Simulation summary

formula & symmetry & method & formation energy from the elements [eV/atom] \\
\hline
MnTaMoO6 & P42nm & r2SCAN+U & -2.49 \\
C15H14ClN3O5 & P-1 & r2SCAN+rVV10 & -0.20 \\